Simulation summary

aqueous conversion of [Co(C5H7O2)(OH)(H2O)3]⁺ (octahedral, singlet, ligand bound by 2 carbonyl O) to [Co(C5H7O2)(OH)(H2O)3]⁺ (octahedral, quintet, ligand bound by 2 carbonyl O), ligand, in any protonation state: acetylacetonate by LC-ωPBE-D3(BJ)/SMD//B3LYP-D4 with no outer waters (remark: not checked against measurements) -> standard Gibbs energy change at 25 °C 28.6 kJ/mol
out-diffusion of O toward the Al-terminated γ-TiAl(110) surface, indices of the four-atom cell, the most weakly bound atom of an adsorbed layer of 10.2 O atoms/nm² (7 per cell), with the others left on the surface, from its most stable site 2.15 to 5 Å deep to that up to 2.15 Å deep by RPBE on rescaled rev-vdW-DF2 geometries (remark: not checked against measurements) -> overall barrier (without zero-point energy) 0.96 eV
SiO₂ on fully relaxed (001) Si₀.₂₅Ge₀.₇₅, O atom (bonded to 2 Si at 1.60 to 1.66 Å with an angle of 134°; 3.4 Å from the defect's centre; 1.5 Å into the amorphous SiO2 from the interface) at a Ge dangling bond (backed by two Ge and one Si) (charge -1; 0.3 Å into the Si0.25Ge0.75 from the interface) in a stack by PBEsol ΔSCF on HSE06 geometries (remark: atoms' shifts narrowly missed their lab check; one small model of the interface; the alloy is an ordered stand-in) -> core-level O 1s binding-energy shift (relative to the mean line inside the amorphous SiO2 without the defect) -1.43 eV, initial-state part of the O 1s shift (relative to the mean line inside the amorphous SiO2 without the defect) -0.69 eV, final-state (screening) part of the O 1s shift (relative to the mean line inside the amorphous SiO2 without the defect) -0.74 eV
Ir [Fm-3m], adsorbed atomic H on the (111) surface, unreconstructed, with the B step (close-packed, with a triangular microfacet), on the vicinal (332) surface with terraces 12.5 Å wide, one H per 8.1 Å of step, with H in the terrace's middle, in an fcc hollow, bonded to 3 Ir of the terrace by RPBE on rescaled PBEsol geometries (remark: not checked against measurements; a single point with large forces left, so relaxing it would change the energy) -> energy relative to its best terrace site 0.09 eV
amorphous phase of In-Ga-Zn-O with 5:1:6 cation stoichiometry, In atom (bonded to 6 O; 2.87 Å from the defect) at interstitial H (charge +1; as a hydroxyl; nearest metals Zn at 2.4 Å, Zn at 2.4 Å, In at 2.6 Å, Ga at 2.7 Å and In at 2.9 Å) by DFT-r2SCAN (remark: not checked against measurements; a learned potential made the glass; without the cell's charged background, about 0.2 eV higher per unit of positive charge; with the core hole its sign may differ) -> initial-state In 1s binding-energy shift (relative to its element's mean in the defect-free film) 0.25 eV, initial-state In 1s binding-energy shift (relative to the same atom without the defect) 0.06 eV
a-GaZnO (Ga:Zn = 1:1), Zn atom (bonded to 4 O; 2.49 Å from the defect) at interstitial H (charge -1; as a hydroxyl; nearest metals Zn at 2.4 Å, Zn at 2.4 Å, Zn at 2.5 Å, Zn at 2.6 Å and Ga at 2.7 Å) by LAK on r²SCAN geometries (remark: such values missed their lab check; a learned potential made the glass; metals trap two of the electrons; includes a lasting rearrangement of the glass) -> quadrupole coupling C_Q of ⁶⁷Zn 19.9 MHz
anatase TiO₂(001) hydroxylated to 4.7 terminal OH groups/nm², C atom (bonded to 3 H and Ga; one of 3 alike) of intact adsorbed GaMe3, coverage 0.78 per nm² by HSE06 ΔSCF on r²SCAN+rVV10 geometries (remark: its lab check passed, but had no case like this; the real surface's full reconstruction is left out) -> core-level C 1s binding energy (from the vacuum level of the adsorbate-free surface, calibrated to one measured line) 288.54 eV
N-decorated V_O near the interface between the (001) face of monoclinic HfO₂ and amorphous SiO₂, 0.8 Å into the monoclinic HfO2 from interface 2 by DFT-r2SCAN (remark: one site in one model; a lower state of another sort isn't counted; not checked against measurements) -> passivation reaction energy (negative if exothermic) exchanging atoms with N2 molecules (Fermi level at mid-gap of monoclinic HfO2) 0.10 eV, passivation reaction energy (negative if exothermic) from NH3, releasing 3/2 H2 (Fermi level at mid-gap of monoclinic HfO2) 1.09 eV
fluorine atom adsorbed on Al/Rh-terminated RhAl (110) with a prior F coverage of 9.9 per nm², 1.01 nm² cell by r²SCAN+rVV10//rev-vdW-DF2 (remark: the same calculation in rev-vdW-DF2 missed its lab check on clean surfaces; the surface itself rearranges; the layer rearranges into a lower form than its reference; the layer has a lower arrangement that the search missed; the search may have missed a lower arrangement of the layer; may include a further rebuilding of the surface) -> adsorption energy (negative if bound) -5.00 eV, change in adsorption energy from the clean surface (positive if weaker) -0.45 eV
HfCp(NMe2)3 adsorbed on GaN(0001), with OH on three in four of the top Ga atoms and H2O on the rest, coverage 0.95 per nm², intact by r²SCAN+rVV10 (remark: the slab has an unscreened polarization field; the surface is metastable, as it has a lower form) -> net Bader charge on the adsorbate 0.04 e, vacuum level shift on adsorption -0.23 eV
Ge_3≡Ge• with added OH near the interface of GeO₂ on Ge(001), 1.5 Å into the Ge from interface 2 by DFT-HSE06 (remark: one site in one model; the site was built around H, so may be tight; a lower structure may be missing; not checked against measurements) -> binding energy (positive if bound) relative to a free OH radical (charge 0 before and after) 3.64 eV, binding energy (positive if bound) relative to a free OH radical (Fermi level at the VBM of Ge) 3.64 eV, binding energy (positive if bound) relative to a free OH radical (Fermi level at mid-gap of Ge) 3.33 eV, binding energy (positive if bound) relative to a free OH radical (Fermi level at the CBM of Ge) 3.00 eV
gaseous S(NH2)2, name: diamidosulfur by binary-encounter-Bethe (BEB) theory on Hartree-Fock orbitals with an ωB97M-V threshold (remark: this method missed its lab check) -> peak total electron-impact ionization cross section 8.62 Å²
clean β2(2×4)-reconstructed InAs(001), reaction SiH4(g) → SiH3* + H* (dissociative adsorption) at the two atoms of one dimer (bare As and bare As), the dimer is a top one, 2.96 nm² cell by transition-state theory on r²SCAN+rVV10 (remark: this method missed its lab check on barriers) -> log10 of the rate of crossing the barrier in s⁻¹ (from the gas at 1 Torr, per free site, 400 °C) -7.5, log10 of the rate of crossing the barrier in s⁻¹ (from the gas at 1 Torr, per free site, 550 °C) -5.4, log10 of the rate of crossing the barrier in s⁻¹ (from the gas at 1 Torr, per free site, 700 °C) -3.9, log10 of the rate constant of crossing the barrier in s⁻¹ (from the adsorbed state, 400 °C) -0.7, log10 of the rate constant of crossing the barrier in s⁻¹ (from the adsorbed state, 550 °C) 1.6, log10 of the rate constant of crossing the barrier in s⁻¹ (from the adsorbed state, 700 °C) 3.2
amorphous InGaZnO₄ surface with OH at an areal density of 6.9 nm⁻², N atom (in C12H29N3Ta; bonded to C and Ta) of the adsorbed product of the step O-H* + Ta(NtBu)(NEt2)3 → O-Ta(NtBu)(NEt2)2* + HNEt2, coverage 0.86 per nm² by PBEsol ΔSCF on r²SCAN+rVV10 geometries (remark: not checked against measurements; one small patch, and a learned potential made the glass; the surface is metastable, as it has a lower form; the product may have lower forms) -> core-level N 1s binding-energy shift (relative to N bonded to C and Ta in gaseous Ta(NtBu)(NEt2)3) -0.56 eV
Ge(110), with one F on each top Ge atom, etch step (*Ge)(*GeF)GeF2 + HF(g) → (*GeF)GeF3 + *GeH (HF breaking the Ge-Ge back bond; once the site has reacted with 1 F2), 1.36 nm² cell by r²SCAN+rVV10 -> zero-point correction to the activation barrier (from the adsorbed state) -0.10 eV, zero-point correction to the transition-state energy (relative to the separated reactants) -0.03 eV, zero-point correction to the adsorption energy before reaction 0.07 eV, zero-point correction to the reaction energy (from the separated reactants to the product) 0.01 eV
Si₀.₅Ge₀.₅(100)(2×1) surface with one chlorine atom bonded to each end of every dimer, surface Cl atom (bonded to Ga of the adsorbate; 0.6 Å below the adsorbate-free surface's top heavy atom) beside reacted GaEt3 (split into C4H10ClGa (with Cl from the slab, on Cl) and C2H5 (on Ge)), coverage 0.82 per nm² by PBEsol ΔSCF on r²SCAN+rVV10 geometries (remark: its lab check passed, but had no case like this; one random arrangement of the alloy; other products may be lower) -> core-level Cl 2p3/2 binding energy (from the vacuum level of the adsorbate-free surface, calibrated to one measured line) 203.73 eV
(0001) surface of LaF₃, ligand transfer F* + Al(NMe2)3 → NMe2* + AlF(NMe2)2, which hands NMe2 to a top La atom (originally bonded to 9 F), 1.33 nm² cell by RPBE//r²SCAN+rVV10 (remark: not checked against measurements) -> adsorption energy before reaction (negative if bound) 0.03 eV, reaction energy (from the separated reactants to the separated products) 1.09 eV, reaction energy (from the separated reactants to the adsorbed products, before desorption) 1.39 eV, desorption energy of the gaseous product -0.30 eV
β-phase Si₃N₄(0001) with 6.0 Si-H and 6.0 NH per square nanometre, etch step (*N)2(*NH)SiH + HF(g) → (*N)2SiHF···*NH2 (HF adding across the Si-N back bond (to *NH)), 1.50 nm² cell by r²SCAN+rVV10 (remark: not checked against measurements) -> adsorption energy before reaction (negative if bound) -0.52 eV, reaction energy (from the separated reactants to the product) -0.01 eV
Sn at the coincidence-lattice interface between Rh(111) and Si-terminated 3C-SiC(111), substituting on the most open Rh site, one solute atom per 0.75 nm², matched at 4:3 surface cells, rotated by 30°, SiC strained by 0.7% and 0.7% by DFT-r2SCAN (remark: not checked against measurements; an idealized interface, with no sites tried inside the SiC) -> segregation energy from a substitutional site in bulk Rh (negative if bound) 0.42 eV
GaN:P (P63mc, [P] = 1.2×10²¹ cm⁻³, 2.78% of N sites), periodic array of neutral dopants, at the undoped r2SCAN lattice, no spin-orbit coupling by LAK on r²SCAN geometries (remark: the same calculation in HSE06 missed its lab check) -> computed change in the band gap on doping (between the host-like band edges) -0.219 eV
amorphous phase of In-Ga-Zn-O with 5:1:3 cation stoichiometry, O atom (bonded to 3 In and 1 Zn; 2.74 Å from the defect) at an O vacancy with one H 2.5 Å away (charge -1; as H on metal; the missing O was bonded to 3 In and 1 Zn; the metals nearest to the vacant site are In at 1.6 Å, In at 1.8 Å, Zn at 2.7 Å, In at 2.7 Å and In at 3.3 Å) by HSE06 on r²SCAN geometries (remark: such values missed their lab check; a learned potential made the glass; metals trap two of the electrons, and in HSE06 such forms are almost never as stable as charge +1) -> quadrupole coupling C_Q of ¹⁷O 1.98 MHz
ordered In₀.₂₅Al₀.₇₅P [P4̄3m], Sn on the P site, an ordered alloy by r²SCAN with HSE06 band edges (remark: a charge may not be stable; this method missed its lab check) -> highest stable charge 2 e
interstitial H near the interface of HfO2 on In-terminated InAs(001), 7.1 Å into the InAs from interface 2, the lower cation-terminated (001) face of InAs against HfO2, bonded to 1 As at charge +1, bonded to 1 In at charge -1 by HISS (remark: one site in one model; a metastable level in HSE06; its depth differs with its charge; the same calculation in HSE06 missed its lab check) -> transition level above valence band of InAs (0/-1) 0.55 eV
the gas-phase ligand exchange W((CH3)3CN)2(N(CH3)2)2 + BH3 → WH((CH3)3CN)2(N(CH3)2) + BH2N(CH3)2 by ωB97M-V//ωB97X-D3(BJ) (remark: not checked against measurements) -> transition-state enthalpy at 298 K (relative to the separated reactants, singlet path, step 2 of 2) -98.8 kJ/mol